We ran HSE06 on BNH3F3 (space group Pbca) and found that its calculated VBM–CBM gap is 10.1 eV.